DFT results

| formula | space group | case | functional | remark | result |
|---|---|---|---|---|---|
| chalcopyrite cadmium tin diphosphide | I$\bar{4}$2d | point defect Ni$_\text{Sn}$, 1 out of 8 | PBEsol | - | calculated energy of the lowest unoccupied state relative to the highest occupied state 0.000 eV |
| B2 TiZn | Pm-3m | neutral Ti-on-Zn antisite, 32-atom cell | WC | doubtful: the moment doesn't fit the electron count, so bands are partly filled on this k-mesh | calculated energy of the lowest unoccupied state relative to the highest occupied state 0.000 eV |
| spinel nickel orthogermanate | - | vanadium at the Ge position, 1 out of 4 | PBEsol+U | - | calculated energy of the lowest unoccupied state relative to the highest occupied state 1.290 eV |
| ilmenite-type LiNbO3 | R-3 | K substituting for Nb, 1 in 8 | DD-RSH-CAM | - | calculated energy of the lowest unoccupied state relative to the highest occupied state 0.000 eV; total spin moment m$_s$ of the cell 2 μ_B; largest on-site spin moment 0.586 μ_B |
| akimotoite (magnesium metasilicate) | R$\bar{3}$ | point defect Fe$_\text{Mg}$, 1 out of 8 | HSE06 | - | calculated energy of the lowest unoccupied state relative to the highest occupied state 3.997 eV; total spin moment m$_s$ of the cell 4 μ_B; largest on-site spin moment 3.659 μ_B |
| SrBi$_2$O$_6$ | P$\bar{3}$1m | point defect Mg$_\text{Bi}$, 1 out of 6 | PBEsol+SOC | - | calculated energy of the lowest unoccupied state relative to the highest occupied state 0.684 eV |
| beta-indium(II) selenide | - | point defect Sn$_\text{Se}$, 1 out of 16 | LDA | - | calculated energy of the lowest unoccupied state relative to the highest occupied state 0.000 eV |
| hexagonal InGaO$_3$ | P6$_3$/mmc | point defect Cu$_\text{Ga}$, 1 out of 6 | DD-RSH-CAM | - | calculated energy of the lowest unoccupied state relative to the highest occupied state 3.776 eV |
| B1 cadmium monosulfide | - | - | WC | - | calculated energy of the lowest unoccupied state relative to the highest occupied state 0.114 eV |
| Ga6AlAs4Sb3 | Cm | neutral As vacancy (site 1 of 4), 42-atom cell | r2SCAN+D3(BJ) | - | calculated energy of the lowest unoccupied state relative to the highest occupied state 0.000 eV |
| stannite CZGeSe | I$\bar{4}$2m | point defect Pb$_\text{Zn}$, 1 out of 4 | HSE06 | - | calculated energy of the lowest unoccupied state relative to the highest occupied state 0.157 eV |
| In$_4$Ga$_2$As$_3$Sb$_3$ | P1 | - | PBEsol | - | calculated energy of the lowest unoccupied state relative to the highest occupied state 0.000 eV |